Computed values

Compound & Space group & Functional & Result \\
\hline
Ba$_2$Ca$_3$AuBi$_3$ & P6$_3$/mcm, no. 193 & DFT-PBE & calculated band gap 0.00 eV \\
LiCuO & P4$_2$/ncm, no. 138 & hybrid DFT (HSE06) & calculated band gap 2.73 eV \\
SeBr$_3$Cl & I$\bar{4}$3m, no. 217 & r2SCAN+D4 & mean atomic volume 30.3 A^3/atom \\
MgBrCl & P2$_1$/c, no. 14 & an optimally tuned hybrid (PBE-based) & optimally tuned α$_{SR}$ 48.3 %; spread of the WF selected for tuning 1.72 Å² \\